Simulation summary

| compound | symmetry | functional | result |
|---|---|---|---|
| Ga2Se5 | I4/m, no. 87 | r2SCAN+rVV10 | volume 24.3 Å³/atom |
| NaPPt3 | P4/nmm, no. 129 | PBEsol | energy of formation -0.44 eV/atom |
| Ag2F8Mg | P4/mcc, no. 124 | HSE06 with independent particles, at long wavelengths | long-wave birefringence by independent particles on HSE06's bands 0.166; long-wave refractive index by independent particles on HSE06's bands 1.74 |
| MgInAl2As3Se | Pmm2 | HSE06 | volume 25.1 Å³/atom |